cubic YMgPt4 (No. 216) by DFT-r2SCAN → mean Y Bader volume 14.5 Å³, mean Mg Bader volume 6.7 Å³, mean Pt Bader volume 21.5 Å³
hexagonal Zn7V3O12(SO4)(OH)3 (No. 186) by DFT-r2SCAN → mean Zn Bader volume 8.7 Å³, mean V Bader volume 7.4 Å³, mean H Bader volume 2.4 Å³, mean S Bader volume 3.6 Å³, mean O Bader volume 14.1 Å³
C3H6N2O4 (P21/c) by r2SCAN+rVV10 → mean C Bader volume 7.1 Å³, mean H Bader volume 5.5 Å³, mean O Bader volume 14.5 Å³, mean N Bader volume 8.7 Å³
triclinic Ag3Br2Cl2 (No. 2) by r2SCAN+rVV10 → mean Ag Bader volume 18.3 Å³, mean Br Bader volume 30.6 Å³, mean Cl Bader volume 24.6 Å³
tetragonal Mn2Co2RhIrAl2 (No. 115) by DFT-r2SCAN → mean Mn Bader volume 10.0 Å³, mean Co Bader volume 13.5 Å³, mean Rh Bader volume 20.5 Å³, mean Ir Bader volume 23.1 Å³, mean Al Bader volume 5.3 Å³
rhombohedral PbMnIn2I6 (No. 146) by r2SCAN+U+rVV10 → mean Pb Bader volume 26.5 Å³, mean Mn Bader volume 13.7 Å³, mean In Bader volume 34.8 Å³, mean I Bader volume 49.1 Å³
rhombohedral LaTi4S8 (No. 166) by DFT-r2SCAN → mean La Bader volume 22.0 Å³, mean Ti Bader volume 9.1 Å³, mean S Bader volume 27.7 Å³
orthorhombic Tl5Nb2S4Br9 (No. 71) by r2SCAN+rVV10 → mean Tl Bader volume 31.3 Å³, mean Nb Bader volume 12.3 Å³, mean S Bader volume 23.3 Å³, mean Br Bader volume 33.2 Å³
triclinic K2Mn2Br7 (No. 2) by r2SCAN+U+rVV10 → mean K Bader volume 22.8 Å³, mean Mn Bader volume 12.8 Å³, mean Br Bader volume 39.0 Å³
tetragonal Zr3Rh2Pd (No. 123) by DFT-r2SCAN → mean Zr Bader volume 13.9 Å³, mean Rh Bader volume 21.9 Å³, mean Pd Bader volume 22.3 Å³
monoclinic EuAsO2Cl (No. 11) by DFT-r2SCAN → mean Eu Bader volume 19.2 Å³, mean As Bader volume 17.6 Å³, mean O Bader volume 14.0 Å³, mean Cl Bader volume 32.5 Å³
trigonal ZrTi3C2S2 (No. 156) by DFT-r2SCAN → mean Zr Bader volume 12.3 Å³, mean Ti Bader volume 8.8 Å³, mean C Bader volume 13.9 Å³, mean S Bader volume 19.7 Å³
trigonal Ti3TaC2As2 (No. 156) by DFT-r2SCAN → mean Ti Bader volume 9.0 Å³, mean Ta Bader volume 12.4 Å³, mean C Bader volume 13.4 Å³, mean As Bader volume 20.9 Å³
monoclinic Cs3EuF7 (No. 8) by DFT-r2SCAN → mean Cs Bader volume 36.4 Å³, mean Eu Bader volume 13.8 Å³, mean F Bader volume 17.1 Å³
orthorhombic Y2Ni2Ag (No. 65) by DFT-r2SCAN → mean Y Bader volume 16.0 Å³, mean Ni Bader volume 18.5 Å³, mean Ag Bader volume 28.6 Å³
monoclinic AcBiO4 (No. 14) by DFT-r2SCAN → mean Bi Bader volume 13.1 Å³, mean Ac Bader volume 21.7 Å³, mean O Bader volume 14.9 Å³